Task: estimate the r2SCAN+rVV10 result for F₈SbTl [P-1, #2].
Answer: energy separation between the highest and second-highest valence bands at the VBM k-point 0.23 eV, minimum energy separation to the next conduction band for states near the CBM 3.25 eV and smallest separation ΔE_min to the next band for near-edge hole states 0.13 eV